Simulation summary

Calculations on interstitial Sn (Sn_i) diffusion in TaSi2 (tantalum disilicide) in P6222 with DFT-r2SCAN yield a local magnetic moment on Sn in the most stable configuration of 0 μB, a defect-induced volume change upon relaxation, lowest-energy state of 27.0 Å³, a closest Sn-Si contact in the lowest-energy structure of 2.66 Å and a closest Sn-Ta contact in the lowest-energy structure of 2.71 Å. With r2SCAN+rVV10 on rescaled PBEsol geometries, we obtain for the solute element Sn at the (111)-oriented free surface of Co (cobalt metal) in Fm-3m (unreconstructed, with the B step (close-packed, with a triangular microfacet), on the vicinal (332) surface with terraces 11.3 Å wide, one Sn per 7.3 Å of step, with Sn in place of a top-layer Co atom in the terrace's middle) a μ(Sn) of 0.1 μB.